Al7InN8 [#8], Pt interstitial (Pt_i), alloy with an ordered atomic arrangement by HSE06 -> nearest-neighbour Pt–N distance, charge state +4 2.11 Å, nearest-neighbour Pt–N distance, charge state +2 1.82 Å, nearest-neighbour Pt–N distance, charge state +1 1.88 Å, nearest-neighbour Pt–N distance, charge state 0 2.01 Å